According to PBEsol ΔSCF on r2SCAN+rVV10 geometries, an N atom (in C6H18N3Sn; bonded to 2 C and Sn; accepting an H bond from O) of the adsorbed product of the step O-H* + Sn(NMe2)4 → O-Sn(NMe2)3* + HNMe2 on wurtzite ZnO(10-10) hydroxylated to 3.0 terminal and 3.0 bridging OH plus 3.0 adsorbed H2O per nm² (adsorbed at an areal density of 0.75/nm²) (remark: not checked against measurements; the product may have lower forms) has a N 1s binding energy shift with respect to N bound to 2 C and one Sn in gas-phase TDMASn of -0.46 eV. At the r2SCAN ΔSCF on r2SCAN+rVV10 geometries level, an N atom (in C12H31MoN4; bonded to C and Mo; one of 2 alike) of reacted Mo(NtBu)2(NMe2)2 (turned into C12H31MoN4 (with H from the slab, on O)) on Si(100)-2×1 surface saturated with H–Si–Si–OH dimers, all oriented the same way within a row (adsorbed at an areal density of 0.42/nm²) (remark: not checked against measurements; the surface is metastable, as it has a lower form; other products may be lower; less sure, as electrons probably drifted into a level that the hole pulls down) shows a core-level N 1s binding-energy shift (relative to N bonded to C and Mo in gaseous Mo(NtBu)2(NMe2)2) of -0.42 eV and a final-state (screening) part of the N 1s shift (relative to N bonded to C and Mo in gaseous Mo(NtBu)2(NMe2)2) of -1.07 eV. According to HSE06 ΔSCF on r2SCAN geometries, the N–F complex (N_{O}–F_{O}) in rhombohedral lanthanum aluminum oxide (charge 0, atom: N with 2 Al at 1.88 to 1.91 Å and 4 La at 2.52 to 2.76 Å, part of the defect) (remark: such values missed their lab check) has a N 1s core-level binding energy shift relative to substitutional N on the O site in charge state -1 of 0.23 eV. According to HSE06 ΔSCF, an N atom (bonded to 4 Si at 1.82 to 2.02 Å; 4.6 Å from the defect's centre; 5.5 Å into the amorphous Si3N4 from the interface at the N face (000-1) of GaN) at an N vacancy (charge +3; 5.1 Å into the amorphous Si3N4 from the interface at the Ga face (0001) of GaN) in a stack of Si3N4 on the polar faces of GaN (remark: atoms' shifts narrowly missed their lab check; one small model of the interface; includes a wider rearrangement of the stack; a lower structure may be missing) has a N 1s binding energy shift with respect to the same atom without the defect of 2.02 eV. At the r2SCAN ΔSCF on r2SCAN+rVV10 geometries level, an N atom (in H3N2; bonded to H and N, and to 2 Ni of the surface) of the adsorbed product of the step N2H4 → NHNH2* + H* (N2H4 dissociates at a bond to H) on bare (111)-oriented nickel surface (adsorbed at an areal density of 1.20/nm²) (remark: not checked against measurements; the product may have lower forms) shows an EB(N 1s) + Φ(adsorbate-free surface) − EB(N 1s, N bonded to 2 H and N in N2H4 gas) of -2.10 eV, a N 1s core-level shift in the initial-state approximation (referenced to N bonded to 2 H and N in gas-phase N2H4, with the pre-adsorption work function added) of 2.04 eV and a screening contribution to the N 1s binding energy shift with respect to N bound to 2 H and N in gaseous N2H4 (adsorbate-free surface work function added) of -4.14 eV. According to RPBE ΔSCF on r2SCAN+rVV10 geometries, an N atom (in C8H24N4Ta; bonded to 2 C and Ta; N-C 1.44 Å, N-Ta 2.07 Å) of reacted Ta(NMe2)5 (split into C8H24N4Ta (on Ru) and C2H6N (on Ru)) on bare Ru(0001) (coverage 0.99 per nm²) (remark: not checked against measurements; other products may be lower; the hole is probably overscreened in this small cell; a charge-transfer final state, so the main line may lie higher) has a core-level N 1s binding-energy shift (relative to N bonded to 2 C and Ta in gaseous Ta(NMe2)5, a mean over 5 such atoms, after adding the adsorbate-free surface's work function) of 0.02 eV. According to r2SCAN ΔSCF on r2SCAN+rVV10 geometries, an N atom (bonded to 2 C and Zr; one of 3 alike) of intact adsorbed Zr(NEtMe)4 on amorphous Al2O3 with 7.2 OH groups/nm² (adsorbed at an areal density of 0.45/nm²) (remark: not checked against measurements; one small patch, and a learned potential made the glass; the surface is metastable, as it has a lower form; at best metastable, as a reacted form is lower; a bond of the surface opens) has a N 1s core-level shift with respect to N bound to 2 C and Zr in gaseous Zr(NEtMe)4 of 0.26 eV, an initial-state part of the N 1s shift (relative to N bonded to 2 C and Zr in gaseous Zr(NEtMe)4) of 0.86 eV and a final-state (screening) part of the N 1s shift (relative to N bonded to 2 C and Zr in gaseous Zr(NEtMe)4) of -0.60 eV. At the r2SCAN ΔSCF on HSE06 geometries level, an N atom (bonded to 2 Si at 1.74 to 1.75 Å and 1 Al at 1.90 Å; 0.0 Å from the defect's centre; 1.1 Å into the amorphous Si3N4 from the interface at the metal face (0001) of Al0.25Ga0.75N) at an N dangling bond (backed by two Si and one Al) (charge -1; 1.1 Å into the amorphous Si3N4 from the interface at the metal face (0001) of Al0.25Ga0.75N) in a stack of polar-oriented Al0.25Ga0.75N with Si3N4 overlayers (remark: atoms' shifts narrowly missed their lab check; one small model of the interface) shows a N 1s binding energy shift with respect to the same atom without the defect of -2.63 eV.